Q: What does WC give for HfNbF₆ (Fm-3m)?
A: The ν (Hill average) is 0.378.

Task: estimate the PBEsol result for NiCo₂TiO₆ (R3).
Answer: magnetization M 0.20 μ_B/atom

Task: estimate the r2SCAN result for SnGeSi₄N₈ (Pm) (+0.5% uniaxial strain along [100]).
Answer: calculated smallest direct gap 3.385 eV

Task: estimate the r2SCAN result for Au₄Ag₅ (I4/mmm).
Answer: average DOS within approximately ±0.2 eV of the Fermi level 0.257 states/eV per atom